Calculated properties

Calculations on the Li–O complex (Li_Ga–O_N) in GaN (gallium nitride) (charge 0, spin 1/2, about Cs symmetry, nucleus: Ga with 4 N at 1.93 to 1.95 Å, 1.94 Å from the atom with the most spin) with r²SCAN on HSE06 geometries yield a ⁶⁹Ga nuclear quadrupole coupling eQV_zz/h of 10.8 MHz and a local spin population from Voronoi analysis of -0.005 electrons.